Calculated properties

CoNi2Pt (R-3m, no. 166) was studied in DFT (PBE), where its net magnetization equals 0.85 μB/atom. Within r2SCAN meta-GGA, SrCaRu2O6 (Imm2) (+1% uniaxial strain along [100]) is found to have a net magnetization of 0.40 μB/atom. CdEuPt (Pnma, no. 62) was studied in PBE+U, where its net magnetization equals 2.36 μB/atom. Fe2MnNi7Pd2 (Pmm2, no. 25) (uniaxial ε_[010] = +1.6%, ε_⊥ = 0) was studied in TPSS, where its net magnetization equals 1.25 μB/atom. Within DFT (PBE), L12 MnPt3 (Pm-3m, no. 221) is found to have a net magnetization of 1.05 μB/atom. In experiments on it, the saturation moment per atom is 1.03 μB (Cu3Au type, 77 K). FeNi (Pm-3m, no. 221) was studied in DFT (PBEsol), where its net magnetization equals 1.73 μB/atom. In experiments on Fe0.5Ni0.5 (alloy, Fm-3m), the saturation moment per atom is 1.56 μB (single crystal, 300 K, disordered, volume magnetization). RuCoNi2 (Cc) (+1.2% uniaxial strain along [100]) was studied in r2SCAN meta-GGA, where its net magnetization equals 1.02 μB/atom. Within DFT-LDA, Cd3MnTe4 (Pmm2, no. 25) (biaxial ε_∥ = +4.5%, (001) plane) is found to have a net magnetization of 0.00 μB/atom. Within PBE+D3(BJ), MoS4V (P-3m1, no. 164) (+0.5% [1-100] uniaxial strain) is found to have a net magnetization of 0.13 μB/atom. Sr2Ni3Al9 (Cmcm) was studied in DFT (PBE), where its net magnetization equals 0.00 μB/atom. Within PW91, a sheet of VSSe is found to have a net magnetization of 0.32 μB/atom. Within r2SCAN meta-GGA, FeGe3KO8 (P-1, no. 2) is found to have a net magnetization of 0.00 μB/atom. Within r2SCAN meta-GGA, Mn4O15Pb5Zr (Pmm2, no. 25) is found to have a net magnetization of 0.48 μB/atom. D03 Fe3Ga (Fm-3m, no. 225) (alternating spin-up and spin-down (110) planes) was studied in TPSS, where its net magnetization equals 0.00 μB/atom. Within DFT (PBEsol), H3MnNa (Pm-3m, no. 221) (biaxial ε_∥ = +1.5%, (111) plane) (remark: not the ground state) is found to have a net magnetization of 0.00 μB/atom. BaNiP2O7 (P-1) was studied in r2SCAN meta-GGA, where its net magnetization equals 0.18 μB/atom.